DFT results

With PBEsol, we obtain for arsenic incorporated on the phosphorus sublattice (AsP) (site 1 of 2) in BaGe7P12 [No. 148] (1 in 24) a substitution energy of 0.1 eV.
Calculations on a neutral Mo-on-Zr antisite (site 2 of 2) in Zr3Nb2MoN6 [P-6m2] (48-atom cell, from the pure elements) with r2SCAN+SOC (remark: doubtful: it includes the strain energy of another functional's geometry) yield a formation energy of 2.3 eV.
With SevenNet-l3i5 (machine-learned potential), we obtain for the strontium palladium fluoride SrPdF6 [No. 166] a shear modulus (Hill average) of 11.70 GPa, a Young's modulus (Hill average) of 32.55 GPa, an elastic constant C11 of 56.31 GPa, an elastic constant C12 of 45.51 GPa, an elastic constant C13 of 37.44 GPa and an elastic constant C33 of 105.9 GPa.
With r2SCAN+SOC, we obtain for As substituting for Si (site 4 of 5) in W4GeSi7 [P4mm] (1 in 28) a density of states within about 0.4 eV of the Fermi level of 0.128 states/eV per atom.
Calculations on Ga5P4Sb [No. 8] with r2SCAN yield a lattice constant a of 13.08 Å, a lattice constant b of 3.948 Å and a lattice constant c of 9.672 Å.
With PET-OMAD-S (machine-learned potential), we obtain for scandium incorporated on the niobium sublattice (ScNb) in intermetallic NbPt6In [No. 123] (1 in 4) a substitution energy of -1.7 eV.
Calculations on the (100) surface of Ba2SbSnP [P21/m] (7.4 Å film) with HSE06 yield a mean distance to the nearest neighbour of 2.882 Å, a distance between the film's outermost nuclei of 4.825 Å and a shortest distance between two atoms of 2.577 Å.
With r2SCAN, we obtain for Ga substituting for Pt (next to 8 Co and 4 Pt) in Co4Pt5 [I4/mmm] (1 in 15) a density of states within about 0.4 eV of the Fermi level of 0.752 states/eV per atom, a spin polarisation near the Fermi level of -57.06 %, a net spin moment of the cell of 28.3 μB and a largest spin moment on one atom of 2.151 μB.
Calculations on the (001) surface of intermetallic SrIr4In6 [No. 121] (15.0 Å film) with MS0 (remark: doubtful: it includes the strain energy of another functional's geometry) yield a surface energy of 1.4 J/m2.
With r2SCAN, we obtain for HfTa4CN3 [Cm] a formation energy of -1.1 eV/atom.
With HSE06, we obtain for sulfur incorporated on the oxygen sublattice (SO) (site 4 of 4) in monoclinic lanthanum tantalate [No. 14] (1 in 16) a substitution energy of 3.5 eV.
With PBEsol, we obtain for the (100) surface of intermetallic Au2Ag3Cu2 [No. 65] (10.2 Å film) a density of states within about 0.2 eV of the Fermi level of 0.319 states/eV per atom.